Calculated properties

Q: What does r2SCAN give for Ru2RhCo (space group P2/m)?
A: The ρ(300 K) is 9.2 μΩ cm.

Task: estimate the PBEsol result for Sc3S4 (space group No. 139) ((100) biaxial strain, ε∥ = +1.6%, ε⊥ = 0).
Answer: calculated energy band gap 0.00 eV

Task: estimate the PET-OMat-S (machine-learned potential) result for Nb4Pt (space group No. 166).
Answer: B0 187 GPa

Q: What does WC give for Cu2Si (space group No. 225)?
A: The heat of formation is 0.16 eV per atom.

Q: What does r2SCAN give for Ga2NP (space group P3m1)?
A: The volume per atom is 15.6 A^3/atom.

Q: What does PBEsol give for Zr4RuCu (space group No. 65)?
A: The Debye temperature derived from elastic moduli is 330.8 K.

Q: What does LDA give for L12 TiCo3?
A: The magnetic moment per atom is 0.00 μB/atom.

Q: What does GW (G₀W₀@PBE) give for CsYHgBr6 (space group No. 149) (under 2 GPa)?
A: The calculated minimum direct band gap is 3.559 eV.

Q: What does r2SCAN give for ZrPtGe (space group No. 216) (under biaxial strain of -3% in the (001) plane)?
A: The calculated minimum direct band gap is 2.017 eV.

Q: What does PET-MAD-S 1.6 (machine-learned potential) give for Ba2RuRhSn2 (space group P-4m2)?
A: The volume per atom is 28.7 A^3/atom.

Task: estimate the PBEsol result for Pt2InF8 (space group No. 12).
Answer: volume per atom 15.0 A^3/atom

Q: What does r2SCAN give for Cu2ZnSiS4 (space group Pmn21) (at 5 GPa) (remark: without LO-TO splitting)?
A: The ω_max(Γ) is 546 cm⁻¹.

Q: What does r2SCAN give for BeZn2STe2 (space group No. 186)?
A: The CBM effective mass is 0.20 m_e.

Q: What does PET-OMat-S (machine-learned potential) give for TiGeO4 (space group No. 65) (under 5 GPa)?
A: The orientation-averaged phonon thermal conductivity at 300 K is 18.21 W/m·K and the lattice thermal conductivity (κxx + κyy + κzz)/3 at 300 K with one isotope per element is 18.52 W/m·K.

Task: estimate the r2SCAN result for PbSn4SeTe4 (space group No. 107) (under biaxial strain of +3% in the (100) plane).
Answer: length of lattice vector c 33.02 Å, calculated density 6.265 g/cc, mean nearest-neighbor separation 2.968 Å, shortest Te–neighbor distance in the first coordination shell 2.981 Å, distance from tellurium to the furthest atom in its first coordination sphere 3.829 Å and (100) out-of-plane strain -1.910 %

Q: What does HSE06 give for SrCa2Ga4 (space group No. 71) (under biaxial strain of +1.2% in the (001) plane) (remark: doubtful: differences from other cells or methods may come from unequal k-meshes, smearings or other settings; without LO-TO splitting)?
A: The ω_max(Γ) is 206 cm⁻¹.

Q: What does HSE06 give for Cu3GaS4 (space group I-42m)?
A: The heat of formation is -0.41 eV per atom.

Task: estimate the B3LYP result for Sr2PbGe3Sb3As (space group No. 8) (remark: doubtful).
Answer: calculated energy band gap 0.66 eV

Task: estimate the r2SCAN+SOC result for LaAu2ZnSi (space group No. 119) (keeping the LaAu2ZnAl lattice).
Answer: DOS within ~0.2 eV of EF 0.426 states/eV per atom

Q: What does PBEsol give for ordered SrZn0.5Cd0.5C2N4 (space group No. 38)?
A: The orientationally averaged electronic relative permittivity εr,∞ is 3.610 and the mean long-wavelength refractive index is 1.900.

Q: What does MVS give for Y2SSe2 (space group No. 71)?
A: The reciprocal of the direction-averaged inverse hole effective mass is 0.475 m_e.

Task: estimate the HSE12+SOC result for HfIrCu (space group No. 63).
Answer: calculated energy band gap 0.00 eV

Q: What does r2SCAN give for Ti3Ru (space group No. 71)?
A: The distance from titanium to the furthest atom in its first coordination sphere is 3.325 Å.

Q: What does r2SCAN+D3(BJ)-ATM give for K2MgSnS4 (space group No. 121) (keeping the K2MgGeS4 lattice)?
A: The lowest zone-centre optic mode frequency (negative when imaginary) is 100.0 cm⁻¹, the orientationally averaged electronic relative permittivity εr,∞ is 4.338, the mean long-wavelength refractive index is 2.083 and the linear birefringence (e-ray index minus o-ray index) is 0.136.